Calculated properties

[PBEsol] AgCu2Sn [F-43m, cubic]: density of states within about 0.2 eV of the Fermi level = 0.216 states/eV per atom, mean Fermi velocity = 12.23 10⁵ m/s
[PBE] LiHNb2O6 [R3, rhombohedral] (remark: without LO-TO splitting): highest zone-center phonon = 1228 cm⁻¹
[PBE+D3(BJ)] Ta2NbMoSe8 [P3m1, trigonal]: calculated band gap = 0.00 eV
[PBE] InCuO [Cmme]: formation energy = -0.45 eV per atom
[PBE] ReMoO5 [Cc, monoclinic]: lattice constant a = 12.76 Å, lattice constant b = 4.867 Å, lattice constant c = 5.458 Å, density = 7.238 g/cm³, mean distance to the nearest neighbour = 1.894 Å, β of the conventional cell = 101.4 °
[PBE] Cu2InAlO4 [P2/m, monoclinic]: volume = 12.3 Å³ per atom
[optB88-vdW] ZrSSe [P-6m2, hexagonal] (remark: doubtful): density of states within about 0.2 eV of the Fermi level = 0.192 states/eV per atom
[PBEsol] Cs3AgO [P63/mmc, hexagonal], ε_biax = -1% in the (10-10) plane: volume = 37.9 Å³ per atom